According to HSE06, a (0001)-cut slab of VSn2 (thickness ≈ 7 Å, Ge substituted for the outermost Sn) has a computed E_gap of 0.0 eV.
At the HSEsol+SOC level, Rb2TeCl2Br4 (space group I4/m) shows a computed E_gap of 2.5 eV.
At the GGA-PBEsol level, Th2CuAgAs2O2 (space group P-4m2) shows a computed E_gap of 0.0 eV.
According to HSE06, a (110)-cut slab of Pt3Cu (approximately 10 Å thick, {100} in cubic notation, with nickel replacing the outermost platinum) has a computed E_gap of 0.0 eV.
According to LDA, NbWC2 (space group Imm2, orthorhombic) has a computed E_gap of 0.0 eV.
According to r2SCAN+D3(BJ)+SOC, a (110) slab of RhAuCuZn (space group F-43m, cubic) (d_slab = 8.5 Å) has a computed E_gap of 0.0 eV.
According to HSE06, a (100) slab of Ga2AlN2P (space group Imm2, orthorhombic) (d_slab = 10.2 Å) has a computed E_gap of 2.6 eV.
At the HSE06 level, a (0001)-cut slab of InSn3 (thickness ≈ 11 Å, Pb substituted for the outermost In) shows a computed E_gap of 0.0 eV.
At the MS-B86bl level, a (110) slab of Y3Pd2Al (space group P4/mmm, tetragonal) (d_slab = 9.8 Å) shows a computed E_gap of 0.0 eV.
At the GGA-PBEsol level, WRh2Co (space group Ama2, orthorhombic) shows a computed E_gap of 0.0 eV.
At the HSE12s level, a (010) slab of Nb2CoSi2 (space group C2/m, monoclinic) (d_slab = 3.7 Å) shows a computed E_gap of 0.0 eV.
At the HSE06 level, PdSnS (space group P2_13, cubic) shows a computed E_gap of 0.4 eV.